[r2SCAN meta-GGA] Li2CaOsO6 (P2_1/c, monoclinic), Os-189 Mossbauer data: eQV_zz(Os) = 9.75 mm/s, principal EFG component V_zz at the Os site = 13.7 ×10²¹ V/m², EFG asymmetry (Os) = 0.11
[r2SCAN meta-GGA] Cr5Os (P4/mmm, tetragonal), Os-189 Mossbauer data: eQV_zz(Os) = 1.97 mm/s, principal EFG component V_zz at the Os site = 2.77 ×10²¹ V/m², EFG asymmetry (Os) = 0.00
[r2SCAN+rVV10] CsAgOsCl6 (C2, monoclinic), Os-189 Mossbauer data: eQV_zz(Os) = 24.52 mm/s, principal EFG component V_zz at the Os site = 34.4 ×10²¹ V/m², EFG asymmetry (Os) = 0.64
[r2SCAN meta-GGA] Na2GeOsO6 (P1, triclinic), Os-189 Mossbauer data: eQV_zz(Os) = -15.05 mm/s, principal EFG component V_zz at the Os site = -21.1 ×10²¹ V/m², EFG asymmetry (Os) = 0.41
[r2SCAN meta-GGA] K2Tl2OsO6 (C2/m, monoclinic), Os-189 Mossbauer data: eQV_zz(Os) = 14.02 mm/s, principal EFG component V_zz at the Os site = 19.7 ×10²¹ V/m², EFG asymmetry (Os) = 0.37
[r2SCAN+rVV10] Na2TlOsBr8 (P2/m, monoclinic), Os-189 Mossbauer data: eQV_zz(Os) = 21.21 mm/s, principal EFG component V_zz at the Os site = 29.8 ×10²¹ V/m², EFG asymmetry (Os) = 0.76
[r2SCAN meta-GGA] La3OsO7 (Cmcm), 189Os Mössbauer spectrum: eQV_zz(Os) = 13.22 mm/s, principal EFG component V_zz at the Os site = 18.6 ×10²¹ V/m², EFG asymmetry (Os) = 0.12
[r2SCAN meta-GGA] NaYb2OsO6 (Pmn2_1, orthorhombic), Os-189 Mossbauer data: eQV_zz(Os) = -5.33 mm/s, principal EFG component V_zz at the Os site = -7.49 ×10²¹ V/m², EFG asymmetry (Os) = 0.07
[r2SCAN meta-GGA] Li6OsO6 (R-3), 189Os Mössbauer spectrum: eQV_zz(Os) = -13.43 mm/s, principal EFG component V_zz at the Os site = -18.9 ×10²¹ V/m², EFG asymmetry (Os) = 0.12
[r2SCAN meta-GGA] PrOsPO (P4/nmm), 189Os Mössbauer spectrum: eQV_zz(Os) = 15.59 mm/s, principal EFG component V_zz at the Os site = 21.9 ×10²¹ V/m², EFG asymmetry (Os) = 0.00
[r2SCAN meta-GGA] Na3OsH7 (P42/mnm), 189Os Mössbauer spectrum: eQV_zz(Os) = -7.92 mm/s, principal EFG component V_zz at the Os site = -11.1 ×10²¹ V/m², EFG asymmetry (Os) = 0.64
[r2SCAN meta-GGA] Cs4OsO6 (R-3c, rhombohedral), Os-189 Mossbauer data: eQV_zz(Os) = -1.50 mm/s, principal EFG component V_zz at the Os site = -2.10 ×10²¹ V/m², EFG asymmetry (Os) = 0.00
[r2SCAN+rVV10] K4Os2OCl10 (I4/mmm, tetragonal), Os-189 Mossbauer data: eQV_zz(Os) = 3.98 mm/s, principal EFG component V_zz at the Os site = 5.58 ×10²¹ V/m², EFG asymmetry (Os) = 0.00
[r2SCAN meta-GGA] double perovskite Ca2NiOsO6, Os-189 Mossbauer data: eQV_zz(Os) = 16.85 mm/s, principal EFG component V_zz at the Os site = 23.7 ×10²¹ V/m², EFG asymmetry (Os) = 0.22
[r2SCAN meta-GGA] LiOsO4 (P2/c), 189Os Mössbauer spectrum: eQV_zz(Os) = -11.17 mm/s, principal EFG component V_zz at the Os site = -15.7 ×10²¹ V/m², EFG asymmetry (Os) = 0.21
[r2SCAN+rVV10] NaAg2OsCl8 (P2/m), 189Os Mössbauer spectrum: eQV_zz(Os) = 9.94 mm/s, principal EFG component V_zz at the Os site = 14.0 ×10²¹ V/m², EFG asymmetry (Os) = 0.27
[r2SCAN+rVV10] OsBr2F2 (Cmmm), 189Os Mössbauer spectrum: eQV_zz(Os) = 3.13 mm/s, principal EFG component V_zz at the Os site = 4.39 ×10²¹ V/m², EFG asymmetry (Os) = 0.87
[r2SCAN meta-GGA] BiOsSe (P2_1/c, monoclinic), Os-189 Mossbauer data: eQV_zz(Os) = -6.86 mm/s, principal EFG component V_zz at the Os site = -9.64 ×10²¹ V/m², EFG asymmetry (Os) = 0.31
[r2SCAN meta-GGA] PrOs4Sb12 (Im-3, cubic), Os-189 Mossbauer data: eQV_zz(Os) = 9.86 mm/s, principal EFG component V_zz at the Os site = 13.8 ×10²¹ V/m², EFG asymmetry (Os) = 0.00
[r2SCAN meta-GGA] Gd3Os2O10 (P-1, triclinic), Os-189 Mossbauer data: eQV_zz(Os) = -12.44 mm/s, principal EFG component V_zz at the Os site = -17.5 ×10²¹ V/m², EFG asymmetry (Os) = 0.64
[r2SCAN+rVV10] OsCl4 (Cmmm), 189Os Mössbauer spectrum: eQV_zz(Os) = 3.50 mm/s, principal EFG component V_zz at the Os site = 4.91 ×10²¹ V/m², EFG asymmetry (Os) = 0.42
[r2SCAN meta-GGA] Rb2OsF8 (Imm2, orthorhombic), Os-189 Mossbauer data: eQV_zz(Os) = -52.50 mm/s, principal EFG component V_zz at the Os site = -73.7 ×10²¹ V/m², EFG asymmetry (Os) = 0.02
[r2SCAN meta-GGA] CsOsO3N (Pnma, orthorhombic), Os-189 Mossbauer data: eQV_zz(Os) = 4.93 mm/s, principal EFG component V_zz at the Os site = 6.93 ×10²¹ V/m², EFG asymmetry (Os) = 0.38
[r2SCAN+rVV10] C12H8Cl2N2O2Os (Pc, monoclinic), Os-189 Mossbauer data: eQV_zz(Os) = 26.09 mm/s, principal EFG component V_zz at the Os site = 36.6 ×10²¹ V/m², EFG asymmetry (Os) = 0.07
[r2SCAN meta-GGA] Ba2LuOsO6 (Fm-3m), 189Os Mössbauer spectrum: eQV_zz(Os) = -0.12 mm/s, principal EFG component V_zz at the Os site = -0.17 ×10²¹ V/m², EFG asymmetry (Os) = 0.00
[r2SCAN meta-GGA] PbOsF6 (P-1, triclinic), Os-189 Mossbauer data: eQV_zz(Os) = 24.84 mm/s, principal EFG component V_zz at the Os site = 34.9 ×10²¹ V/m², EFG asymmetry (Os) = 0.36
[r2SCAN meta-GGA] NaTlOsF6 (P312, trigonal), Os-189 Mossbauer data: eQV_zz(Os) = 27.56 mm/s, principal EFG component V_zz at the Os site = 38.7 ×10²¹ V/m², EFG asymmetry (Os) = 0.18
[r2SCAN meta-GGA] CaOsO3 (Pnma, orthorhombic), Os-189 Mossbauer data: eQV_zz(Os) = -7.67 mm/s, principal EFG component V_zz at the Os site = -10.8 ×10²¹ V/m², EFG asymmetry (Os) = 0.62
[r2SCAN meta-GGA] Li3SrOsN3 (R-3), 189Os Mössbauer spectrum: eQV_zz(Os) = 4.65 mm/s, principal EFG component V_zz at the Os site = 6.52 ×10²¹ V/m², EFG asymmetry (Os) = 0.06
[r2SCAN meta-GGA] Cd2Os2O7 (Fd-3m), 189Os Mössbauer spectrum: eQV_zz(Os) = -1.63 mm/s, principal EFG component V_zz at the Os site = -2.28 ×10²¹ V/m², EFG asymmetry (Os) = 0.21
[r2SCAN meta-GGA] YbOs2P2 (I4/mmm, tetragonal), Os-189 Mossbauer data: eQV_zz(Os) = 4.64 mm/s, principal EFG component V_zz at the Os site = 6.51 ×10²¹ V/m², EFG asymmetry (Os) = 0.00